Simulation summary

| crystal | system | method | remark | result |
|---|---|---|---|---|
| amorphous InGaZnO$_4$ (a-InGaZnO$_4$) | O atom (neighbours Zn at 1.93 Å (which has 4 O), Zn at 1.97 Å (4 O), Zn at 2.10 Å (4 O), In at 2.10 Å (5 O); 2.32 Å from the defect) at an O vacancy holding one H (charge -1; as H on metal; the missing O was bonded to 1 Ga and 3 Zn; nearest metals Zn at 1.8 Å, Zn at 1.9 Å, Zn at 2.0 Å, Ga at 3.0 Å and In at 3.3 Å) | LAK ΔSCF on r2SCAN geometries | not checked against measurements; a learned potential made the glass; it may ionize in a larger cell; metals trap two of the electrons, and in HSE06 such forms are almost never as stable as charge +1; without the cell's charged background, about 0.2 eV higher per unit of positive charge | oxygen 1s core-level binding energy minus its mean value in the film without defects -0.90 eV |
| dehydrated a-SiO$_2$ surface carrying free OH groups (1.4 per nm²) alongside strained, exposed Si atoms | O atom (in OH; bonded to H, and to Si of the surface; accepting an H bond from O, donating an H bond to O) of reacted H2O (split into OH (on Si) and H (on O)), at a coverage of 0.69/nm² | r2SCAN ΔSCF on r2SCAN+rVV10 geometries | not checked against measurements; one small patch, and a learned potential made the glass; the surface is metastable, as it has a lower form; other products may be lower | O 1s binding energy shift relative to O bonded to 2 H in gas-phase H$_2$O -1.03 eV; initial-state contribution to the O 1s core-level shift relative to O bonded to 2 H in gas-phase H$_2$O 0.87 eV; core-hole screening part of the O 1s CLS relative to O coordinated to 2 H in an isolated H$_2$O molecule -1.90 eV |